Simulation summary

| crystal | symmetry | case | method | remark | Q at fixed vacancy concentration [eV] |
|---|---|---|---|---|---|
| NiSi2 | Fm-3m | Be migration by the vacancy mechanism, on Si's site, paired with a vacancy of Si | PBEsol on r2SCAN geometries | the same calculation in r2SCAN missed its lab check; an upper bound | 1.56 |